Nb3TiPS5 (P2_1) was studied in DFT (r2SCAN), where its modulus of elasticity in shear equals 73 GPa and its elastic modulus equals 176 GPa. Within r2SCAN+rVV10, PbHfSe3 (Pnma) is found to have a modulus of elasticity in shear of 20 GPa and an elastic modulus of 50 GPa. Within r2SCAN+U, In2FeMnO6 (Ibca) is found to have a modulus of elasticity in shear of 70 GPa and an elastic modulus of 185 GPa. CuFeO5As (Pnma) was studied in r2SCAN+U, where its modulus of elasticity in shear equals 47 GPa and its elastic modulus equals 125 GPa. RbLiN2O6 (P2_12_12_1) was studied in DFT (r2SCAN), where its modulus of elasticity in shear equals 8 GPa and its elastic modulus equals 19 GPa. Mo9Sn2Y2Li2O24 (R3m) was studied in r2SCAN+rVV10, where its modulus of elasticity in shear equals 48 GPa and its elastic modulus equals 121 GPa. W6Fe3Mn12NiNaO36 (P1) was studied in r2SCAN+U, where its modulus of elasticity in shear equals 49 GPa and its elastic modulus equals 130 GPa. Within r2SCAN+U, ScCuF6 (Cm) is found to have a modulus of elasticity in shear of 35 GPa and an elastic modulus of 87 GPa. Within DFT (r2SCAN), CrNaTe2 (P6_3/mmc) is found to have a modulus of elasticity in shear of 19 GPa and an elastic modulus of 48 GPa. antifluorite potassium hexachlororhenate was studied in r2SCAN+rVV10, where its modulus of elasticity in shear equals 11 GPa and its elastic modulus equals 28 GPa. Within DFT (r2SCAN), wurtzite-derived BeCN2 is found to have a modulus of elasticity in shear of 309 GPa and an elastic modulus of 705 GPa. Within r2SCAN+rVV10, MoH2F8 (Cmc2_1) is found to have a modulus of elasticity in shear of 10 GPa and an elastic modulus of 25 GPa. Within r2SCAN+rVV10, vanadium diselenide (Pa-3) is found to have a modulus of elasticity in shear of 55 GPa and an elastic modulus of 134 GPa. Within DFT (r2SCAN), Ni9Mn4Hf3 (P-3m1) is found to have a modulus of elasticity in shear of 75 GPa and an elastic modulus of 190 GPa. GdBrCl (P6_3mc) was studied in r2SCAN+rVV10, where its modulus of elasticity in shear equals 15 GPa and its elastic modulus equals 37 GPa. FeSr2LiN2 (P4_2/mnm) was studied in DFT (r2SCAN), where its modulus of elasticity in shear equals 35 GPa and its elastic modulus equals 90 GPa.